DFT results

[r²SCAN+SOC] ScHCl (space group R-3m, #166), hole transport (remark: The undoped crystal's own electrons and holes change the coefficient by 10 μV/K or more up to 10²⁰ per cm³ at 300 K, up to 10²¹ at 600 K and up to 10²¹ at 900 K, and the second set's often at heavier doping and lower temperature too. Those values, of which some even have their sign reversed, hang on the overlap, and on giving electrons and holes the same relaxation time. r2SCAN can close a real gap. HSE06 gives these bands no gap): (PF/τ)_max (300 K) = 0.24 ×10¹⁰ W/(m K² s), (PF/τ)_max (600 K) = 0.11 ×10¹⁰ W/(m K² s), (PF/τ)_max (900 K) = 0.0096 ×10¹⁰ W/(m K² s)
[DFT (r2SCAN)] ScPdGa (space group Pnma, #62): root-mean-square displacement of Sc along one axis at 0 K = 0.049 Å, root-mean-square displacement of Pd along one axis at 0 K = 0.041 Å, root-mean-square displacement of Ga along one axis at 0 K = 0.045 Å